[r²SCAN+rVV10] K2CuCl5 in I4mm, (101) slab (remark: may be polar): E_surf = 0.20 J/m²
[r2SCAN] Ca3Al2O6 in R-3m, (10-11) slab (remark: perhaps lowered by a distortion): E_surf = 1.49 J/m²
[r2SCAN] hexagonal Na2CO3: magnetic moment per atom = 0.00 Bohr magnetons per atom
[r2SCAN] CrGa2 in I4/mmm, (001) surface: E_surf = 1.02 J/m²
[r²SCAN+rVV10] Th2Al in I4/mcm, (211) slab: workfunction = 3.58 eV
[r2SCAN] Mn4Fe3Ga2 in P-1: calculated band gap E_g = 0.00 eV
[r²SCAN+rVV10] Ac2SnI2 in R-3m: V/N = 44.0 Å³/atom
[r2SCAN] NpCoGa5 in P4/mmm: calculated band gap E_g = 0.00 eV
[r2SCAN] Cs8Hg7RuH8F48 in P1 (remark: the magnetic order is undecided): largest site-resolved magnetic moment = 1.60 μ_B, saturation magnetization = 0.04 T, E(lowest non-FM order) − E(FM) = 0.0 meV per magnetic atom
[r2SCAN] Ta3GeC in Cmcm, (130) slab (remark: on (130), with the saddle 0.14 eV below the gas): r²SCAN barrier height E_b for dissociative chemisorption of gaseous NH3 = 0.00 eV
[r2SCAN] Zn2Ti3O8 in P4332: magnetic moment per atom = 0.00 Bohr magnetons per atom
[r2SCAN] MgCoGa2 in Cmcm: magnetic moment per atom = 0.00 Bohr magnetons per atom
[r2SCAN] Sr3Rh(CN)3 in P6_3/m: V/N = 18.5 Å³/atom
[r2SCAN] BaCoSi2 in Cmcm: formation enthalpy = -0.21 eV per atom
[HSE06 with spin-orbit coupling where it matters, over all directions] calcite-type ScBO3: electron effective mass = 1.48 m₀
[r2SCAN] ScAgIn2 in P4/mmm: magnetic moment per atom = 0.00 Bohr magnetons per atom
[r2SCAN] LaRu3B2 in P6/mmm, (10-10) slab (remark: on (10−10), with the saddle 0.50 eV below the gas): r²SCAN barrier height E_b for dissociative chemisorption of gaseous H2O = 0.00 eV
[HSEsol] GaGeO3 in P-31m: magnetic moment per atom = 0.00 Bohr magnetons per atom
[G0W0 with spin-orbit coupling] HfTeO5 in P21/c: calculated band gap E_g = 4.73 eV
[r2SCAN] half-Heusler HoPtBi: crystallographic density D_x = 12.73 g/cm³, decomposition energy (negative if stable) = -186 meV/atom, density of states at the Fermi energy = 0.02 per eV per atom
[r²SCANh] Sr3MgZr4(AsO4)8 in Cm, spin polarization neglected: calculated band gap E_g = 4.80 eV
[r2SCAN] Mg8NiAl15O32 in R-3m: largest site-resolved magnetic moment = 2.00 μ_B, saturation magnetization = 0.07 T
[r2SCAN] VAu5 in C2/m: magnetic moment per atom = 0.00 Bohr magnetons per atom
[r2SCAN] Sr3SeO6 in R-3: crystal elongation from the Wulff construction = 1.07, flatness of the minimum-surface-energy crystal shape = 1, area fraction of the dominant facet family in the Wulff shape = 41 %, Wulff-averaged surface energy = 0.89 J/m², formation energy at a particle size of 5 nm = -2.190 eV per atom, ECS sphericity = 0.94
[r2SCAN] RhGe15Te8Se8 in P1: V/N = 25.4 Å³/atom
[r2SCAN] MgAl2O4 in P2_1/c, (100) slab: E_surf = 0.89 J/m² [measured: MgAl2O4 (spinel, Fd-3m): mean surface energy 1.8 J/m² (surface enthalpy, derived indirectly, oxide melt solution calorimetry)]
[HSE06] CaVO2 in R-3m: calculated band gap E_g = 3.20 eV
[r2SCAN] HfRhSn in P-62m, (20-21) slab: E_surf = 1.51 J/m²
[HSE06] Ca4ZnO5 in R-3m: calculated E_g (direct) = 4.96 eV
[r²SCAN+U] ZnNiSi2O6 in Pbca: largest site-resolved magnetic moment = 1.72 μ_B, saturation magnetization = 0.00 T, E(lowest non-FM order) − E(FM) = -1 meV per magnetic atom
[r²SCANh] Ag2Hf(PO4)2 in P-3: magnetic moment per atom = 0.00 Bohr magnetons per atom
[r²SCAN0] Ba8ScZr7O24 in Pm-3m: calculated band gap E_g = 0.00 eV